In the lab, bulk V2O5 (Pmmn) shows a band gap of 2.17 eV.
Task: estimate the DFT-HSE06 result for the (100) face of α-V2O5 (Pmmn, no. 59) (thickness t = 5.3 Å).
Answer: computed band gap 4.38 eV

Q: What does DFT-HSE06 give for the (110) surface of AgCu (P4/mmm) (8.2 Å film)?
A: The computed band gap is 0.00 eV.

Task: estimate the HSE06+D3 result for InGaSe2 (Pmma, no. 51).
Answer: computed band gap 1.50 eV

Task: estimate the DFT-HSE06 result for a (111) film of TaRh3 (~11 Å thick, outermost Rh replaced by Zn).
Answer: computed band gap 0.00 eV